Simulation summary

Within rev-vdW-DF2, the band of the rock of CH3 bonded to C (mixed with the twist of CH2 bonded to C and Zn; the higher in wavenumber of 2 such; one mode per cell) at the reacting site after the step O-SiMe3* + ZnEt2 → O-ZnEt* + SiMe3Et (earlier: SiMe3(NMe2) binds at O-H and loses NMe2 as HNMe2) on hydroxyl-covered (0001) face of alpha-Al$_2$O$_3$ with 15.3 bridged OH groups/nm² (1.4 nm² supercell) (remark: not checked against measurements; the product may have lower forms) is found to have an infrared intensity (per cell, field normal to the surface) of 0.0 km/mol.
Within DFT (r2SCAN), the F-O pair (both atoms off-center substitutionals on Ni sites) in AlNi [No. 221] (CsCl type structure, 108-site supercell, 4.70 Å apart, on lattice sites 2.86 Å apart, sharing no host neighbours, F beside 2 Al, O beside 4 Al and 1 Ni) is found to have a change in the relaxation volume on pairing of 0.9 Å³, a largest displacement of a host atom of 0.31 Å, a Bader charge of F of -1.01 e, a shortest F-Al distance of 1.91 Å, a displacement of F off the lattice site of 0.79 Å and a Bader charge of O of -1.71 e.
Within harmonic transition-state theory on r2SCAN+rVV10//rev-vdW-DF2, the reaction Ir(acac)3* + O* → Ir(CH3C(O)CC(CH3)O)(acac)2* + OH* on Ir(211) precovered with 5.5 O per nm² (1.82 nm² cell, acac: acetylacetonate) (remark: the same calculation in rev-vdW-DF2 missed its lab check on clean surfaces' barriers; the layer rearranges into a higher form than its reference, and a lower one may exist; the search may have missed a lower arrangement of the layer; may be too fast, as any rise to the separated fragments isn't counted) is found to have a log10 of the forward rate constant in s⁻¹ (200 °C, per site at unit coverages) of 3.9, a log10 of the forward rate constant in s⁻¹ (300 °C, per site at unit coverages) of 5.6 and a log10 of the forward rate constant in s⁻¹ (400 °C, per site at unit coverages) of 6.8.
The vacancy–germanium complex ($\mathrm{V_{N}}$–$\mathrm{Ge_{Al}}$) in wurtzite AlN [No. 186] (charge -1, spin 1/2, about Cs symmetry, nucleus: Al with 3 N at 1.94 to 1.98 Å, with the most spin) was studied in hybrid DFT (HSE06) (remark: this charge is never the stable one), where its quadrupole coupling eQVzz/h of ²⁷Al equals 5.41 MHz, its field-gradient asymmetry η equals 0.78, its net spin on the atom (in its Voronoi cell) equals 0.182 electrons, its net s spin on the atom (in its PAW sphere) equals 0.005 electrons, its net p spin on the atom (in its PAW sphere) equals 0.029 electrons and its net d spin on the atom (in its PAW sphere) equals 0.019 electrons.
ZrO$_2$:Zn (Pca2₁, 3.12% cation-site substitution, 1.56% of O sites vacant for charge balance) (ε$_{biax}$ = +2%, (001) film, one Zr$_{31}$ZnO$_{63}$ SQS, monodomain, axes: 1 long, 3 along P (P = 0 in fluorite)) was studied in r2SCAN+rVV10 (remark: not checked against measurements), where its piezoelectric constant e33 equals -2.05 C/m², its piezoelectric constant e31 equals -2.84 C/m², its piezoelectric constant e32 equals -2.15 C/m², its piezoelectric constant e15 equals -0.49 C/m² and its piezoelectric constant e24 equals 0.55 C/m².
The hafnium–hafnium complex ($\mathrm{Hf_{Si}}$–$\mathrm{Hf_{Si}}$) in low quartz (SiO$_2$) (charge +1, spin 1/2, about C1 symmetry, nucleus: Hf with 4 O at 1.90 to 2.08 Å, part of the defect, 2.08 Å from the atom with the most spin) was studied in r2SCAN on HSE06 geometries, where its net spin on the atom (in its Voronoi cell) equals -0.006 electrons.
diffusion of the interstitial Cu along the Σ17 (410)[001] symmetric tilt grain boundary in rock-salt TiN was studied in DFT (r2SCAN) (remark: not checked against measurements; not relaxed in its magnetic state), where its segregation energy from the same defect in bulk TiN (negative if bound) equals -7.25 eV.
Within rev-vdW-DF2, the F adatom on Rh(100) (fluorine overlayer of 5.2 atoms/nm² (3 per cell), most loosely bound atom at its most stable binding site, others left adsorbed) is found to have a height of F above the clean surface's top atoms of 1.60 Å, a distance from F to the nearest Rh of 2.09 Å, a distance from F to the nearest other F of the layer of 2.81 Å and a Bader charge of F of -0.57 e.
Within HSE06 ΔSCF, an N atom (bonded to 2 Si at 1.64 to 1.66 Å with an angle of 152°; 0.0 Å from the defect's centre; 3.5 Å into the amorphous Si3N4 from the interface at the N face (000-1) of Al0.25Ga0.75N) at an N dangling bond (backed by two Si) (charge -1; 3.5 Å into the amorphous Si3N4 from the interface at the N face (000-1) of Al0.25Ga0.75N) in a stack of Si3N4 on the polar faces of Al0.25Ga0.75N (remark: atoms' shifts narrowly missed their lab check; one small model of the interface; includes this model's interface dipole) is found to have a core-level N 1s binding-energy shift (relative to the mean line inside the Al0.25Ga0.75N without the defect) of -2.22 eV.
Within rev-vdW-DF2//r2SCAN+rVV10, the ligand transfer F* + HI → I* + HF, which hands I to a top Sc atom (originally bonded to 5 F) on (100) ScF$_3$ at the fivefold site (surface unit cell of 1.62 nm²) (remark: r2SCAN+rVV10 missed its lab check on barriers; a barrierless path may exist; a higher saddle may lie on the way; a more strongly bound state lies off this path; the saddle covers only a later part of the step; the saddle may be that of another motion) is found to have an overall barrier (largest rise from any state to a later one, desorption included) of 0.81 eV.
Within rev-vdW-DF2//r2SCAN+rVV10, the reaction 1/2 Br2(g) → Br(surface) on C54-TiSi$_2$(001), restructured from the clean surface, after adsorbing 3.8 Br per nm² (surface unit cell of 1.57 nm²) (remark: not checked against measurements; a rebuilt layer, which a real surface needn't reach) is found to have a mean reaction energy (from zero up to this coverage) of -2.36 eV and a mean reaction energy (from 0.6 per nm² up to this coverage) of -2.38 eV.
Within optB88-vdW on rev-vdW-DF2 geometries, an ordered monolayer of the silanetriol C11H27NO3Si (O-H* + R-Si(OH)3 → O-Si(OH)2R* + H2O, R = 11-aminoundecyl) on 4H-SiC(0001) with one OH on every top-layer Si atom (3.49 × 10¹⁴ molecules/cm², 2 per cell) (remark: this kind of calculation missed its lab check; on the hexagonally stacked one of this polytype's two terraces; such changes were mostly too negative; the silanes aren't cross-linked; the uncoated slab has two close forms, which differ in work function) is found to have a change in work function on coating (the step in the vacuum level, with no band bending) of 0.30 eV.
The titanium–nitrogen complex ($\mathrm{Ti_{Hf}}$–$\mathrm{N_{O}}$) in ferroelectric orthorhombic HfO$_2$ (charge 0, spin 1/2, on the O site with 3 Hf at a mean 2.10 Å, about C1 symmetry, nucleus: N with 1 Ti at 1.94 Å and 2 Hf at 2.26 Å, part of the defect and with the most spin) was studied in r2SCAN on HSE06 geometries (remark: this charge is never the stable one; the electron may be partly the host's own), where its quadrupole coupling eQVzz/h of ¹⁴N equals 5.38 MHz and its net spin on the atom (in its Voronoi cell) equals 0.824 electrons.
One N2 molecule in amorphous phase of MgAl$_2$O$_4$ was studied in PBE0-D3(BJ) on r2SCAN+rVV10 geometries (remark: not checked against measurements; a learned potential made the glass; in some cells a lower path may be missing, or the gas is partly an ion, which semilocal DFT favours, or what the saddle joins is unconfirmed, or the top is approximate, as no saddle converged), where its barrier to diffusion (highest point of the easiest path through the glass, relative to the lowest site, median over 5 cells) equals 2.90 eV.
The fluorine–vacancy complex ($\mathrm{F_{i}}$–$\mathrm{V_{Ge}}$) in α-Ge (at the measured lattice, charge 0, spin 1/2, about Cs symmetry, nucleus: Ge with 4 Ge at 2.44 to 2.46 Å, 4.03 Å from the atom with the most spin, mean of 2 alike) was studied in hybrid DFT (HSE06) (remark: sensitive to the k-mesh; the isotropic part lacks core polarization), where its isotropic ⁷³Ge hyperfine coupling a equals -17.3 MHz and its axial ⁷³Ge hyperfine coupling b (A∥ = a + 2b) equals -1.75 MHz.
The vacancy–beryllium complex ($\mathrm{V_{O}}$–$\mathrm{Be_{Ga}}$) in monoclinic Ga$_2$O$_3$ (charge -1, on the O site with 3 Ga at 1.84 to 1.94 Å and the Ga site with 6 O at 1.94 to 2.07 Å, atom: Be with 3 O at 1.58 to 1.61 Å, part of the defect) was studied in HSE06 ΔSCF on r2SCAN geometries (remark: such values missed their lab check, which had only other elements), where its core-level Be 1s binding-energy shift (relative to Be on Ga's site at charge -1) equals 0.65 eV.
IrCl(CO)$_3$* → IrCl(CO)$_2$* + CO* on Cl-precovered (5.9 nm⁻²) Al/Ir-terminated IrAl(110) (1.02 nm² surface supercell) was studied in rev-vdW-DF2 (remark: this method missed its lab check on clean surfaces' barriers; the surface itself rearranges; the layer rearranges into a higher form than its reference, and a lower one may exist; further bonds break past the saddle), where its energy of the transition state relative to the gas-phase reactant equals -1.73 eV and its energy of the transition state less that on the clean surface, both relative to the gas equals 1.21 eV.
Within LAK on r2SCAN geometries, a Zn atom (bonded to 4 O; 3.35 Å from the defect) at an O vacancy holding one H (charge -1; as H on metal; the missing O was bonded to 1 In and 2 Zn; nearest metals Zn at 1.7 Å, Zn at 1.9 Å, In at 2.1 Å, Zn at 3.3 Å and Zn at 3.5 Å) in amorphous In-Zn oxide (In:Zn = 1:1) (remark: such values missed their lab check; a learned potential made the glass; it may ionize in a larger cell; metals trap two of the electrons, and in HSE06 such forms are almost never as stable as charge +1) is found to have a quadrupole coupling C_Q of ⁶⁷Zn of 26.6 MHz.
The band of the bend of GeH bonded to Ge and two Si (2 modes per cell) at the reacting site after the step Ge2H6(g) → Ge2H5* + H* (at the two atoms of one dimer (bare Ge and bare Ge)) on otherwise H-passivated Si(001)-(2×1) surface (2.4 nm² supercell) was studied in rev-vdW-DF2 (remark: the product may have lower forms), where its harmonic wavenumber (intensity-weighted mean) equals 538 cm-1.
Vanadium (V, which isn't a vacancy) on In's site in InAl7N8 [Cm] (an ordered alloy) was studied in DD-RSH-CAM (remark: this method missed its lab check), where its highest stable charge equals 2 e and its lowest stable charge equals 0.00 e.
Within LAK with a full core hole on r2SCAN geometries, an O atom (of a hydroxyl; neighbours In at 2.24 Å (which has 6 O), In at 2.25 Å (6 O), In at 2.25 Å (5 O); H at 0.977 Å; 0.98 Å from the defect) at interstitial H (charge +1; as a hydroxyl; nearest metals In at 2.8 Å, In at 2.8 Å, Ga at 2.8 Å, In at 2.9 Å and Ga at 2.9 Å) in reduced-density amorphous InGaZnO$_4$ (ρ = 4.75 g cm⁻³) (spectrum broadened by 1 eV, photon energies calibrated using the experimental ZnO peak) (remark: not checked against measurements; a learned potential made the glass) is found to have a peak cross-section of the O K-edge absorption (1st of 2 peaks) of 1.05 Mb and a peak cross-section of the O K-edge absorption (2nd of 2 peaks) of 1.21 Mb.
gaseous GaOCl (name: chlorooxogallium) was studied in binary-encounter-Bethe (BEB) theory on G0W0 levels//ωB97X-D3(BJ) (remark: not checked against measurements), where its total electron-impact ionization cross section at 12 eV equals 0.225 Å², its total electron-impact ionization cross section at 15 eV equals 1.07 Å², its total electron-impact ionization cross section at 20 eV equals 2.84 Å², its total electron-impact ionization cross section at 30 eV equals 5.17 Å², its total electron-impact ionization cross section at 50 eV equals 7.27 Å² and its total electron-impact ionization cross section at 70 eV equals 7.83 Å².
Al(CH3)2(Cp)* → Al(CH3)(Cp)* + CH$_3$* on the Al/Co-terminated CoAl(110) surface was studied in harmonic transition-state theory on rev-vdW-DF2 (remark: this method missed its lab check on barriers; an adsorbate's ring lies on the surface, and has nearly left its metal; no saddle, as the path falls straight to the products), where its log10 of the forward rate constant in s⁻¹ (200 °C) equals 13.0, its log10 of the forward rate constant in s⁻¹ (300 °C) equals 13.1, its log10 of the forward rate constant in s⁻¹ (400 °C) equals 13.1 and its log10 of the backward rate constant in s⁻¹ (300 °C, per site at unit coverages) equals 0.7.
Within r2SCAN-D4/SMD//B3LYP-D4, hydrolytic cleavage of the silicon–oxygen bond of the SiO$_2$ model compound Si(OH)F$_2$-OSiH$_3$ by H2O in an aqueous medium (1 extra explicit H2O, pure water, associative mechanism) (remark: this method missed its lab check; the change with temperature is unreliable) is found to have a log10 of the Eyring rate per bond in s⁻¹ (80 °C, in pure water) of 3.1 and a log10 of the Eyring rate per bond in s⁻¹ (160 °C, in pure water) of 3.5.
A C atom (bonded to O and 2 C; one of 2 alike) of intact adsorbed acetylacetone (enol) on fluorinated anatase TiO$_2$ (101), terminal F density 5.2 nm⁻², bridging F density 5.2 nm⁻² (at a coverage of 0.86/nm²) was studied in PBEsol ΔSCF on r2SCAN+rVV10 geometries (remark: its lab check passed, but had no case like this; a bond of the surface opens), where its core-level C 1s binding energy (from the vacuum level of the adsorbate-free surface, calibrated to one measured line) equals 293.90 eV.
Indium on the boron sublattice at the P-core 30° Shockley partial dislocation in BP [No. 216] (Burgers vector 1/6⟨112⟩, line along ⟨110⟩, glide plane (111), core structure: glide set, with its core atoms paired along the line, one defect per 12.8 Å of line) was studied in HSE06 on r2SCAN geometries (remark: the same calculation in r2SCAN missed its lab check in Si), where its binding energy to the dislocation (positive if they attract, charge 0) equals 1.46 eV.
gaseous Ta(OEt)4 (name: tetraethoxotantalum) was studied in binary-encounter-Bethe (BEB) theory on G0W0 levels//ωB97X-D3(BJ) (remark: not checked against measurements), where its total electron-impact ionization cross section at 8 eV equals 0.314 Å², its total electron-impact ionization cross section at 10 eV equals 0.659 Å², its total electron-impact ionization cross section at 12 eV equals 1.93 Å², its total electron-impact ionization cross section at 15 eV equals 5.29 Å², its total electron-impact ionization cross section at 20 eV equals 13.1 Å² and its total electron-impact ionization cross section at 30 eV equals 24.6 Å².
an antiparallel bilayer of MgCl2 on GaS sliding from AbbA BaC to AbbA CbA stacking (sites lettered from the bottom, anions in capitals, strained to a common lattice) was studied in r2SCAN+rVV10 (remark: not checked against measurements; the shear stress is rough), where its peak interlayer shear stress (out of AbbA BaC stacking) equals 239 MPa.
Within ωB97M-V//r2SCAN+rVV10, SiH(NMe2)3 adsorbed on bare In0.5Ga0.5As(110) (adsorbed without dissociation, 0.69/nm²) (remark: the same calculation in r2SCAN+rVV10 missed its lab check; the alloy is an ordered stand-in) is found to have an adsorption energy (negative if bound) of -1.24 eV.
A Ga atom (bonded to 4 O; to 5 O without the defect; 3.01 Å from the defect) at an O vacancy holding two H (charge +2; as one H on metal and a hydroxyl; the missing O was bonded to 2 In and 2 Ga; nearest metals Ga at 1.9 Å, In at 2.2 Å, In at 2.3 Å, Ga at 3.3 Å and Ga at 3.5 Å) in amorphous oxide of In and Ga in the atomic ratio 2:1 was studied in DFT (r2SCAN) (remark: such values missed their lab check; a learned potential made the glass), where its quadrupole coupling C_Q of ⁷¹Ga equals -14.7 MHz and its field-gradient asymmetry η equals 0.32.
Within DD-RSH-CAM, a rhenium substitutional on zinc in cubic ZnS (remark: spin-orbit coupling matters here, and is left out; less sure for a partly filled d or f shell) is found to have a transition level above valence band (0/-1) of 3.96 eV and a transition level below conduction band (0/-1) of 0.14 eV.
Within HISS, the scandium–fluorine complex ($\mathrm{Sc_{Ga}}$–$\mathrm{F_{N}}$) in wurtzite GaN [No. 186] (spin state with total moment 0 μB for defect charge +2 and 1 μB for defect charge +1) (remark: one charge is never the lowest (negative U); one vibration describes it poorly; such barriers missed their lab check, and real ones can be far lower) is found to have a classical capture barrier from the configuration-coordinate curves (hole capture at charge +1) of 0.65 eV.